Calculated properties

monoclinic CdIn$_{2}$GeN$_{4}$ in #7 by r2SCAN meta-GGA -> density 6.81 g/cm³, energy above competing phases 19 meV/atom, cohesive energy 3.70 eV/atom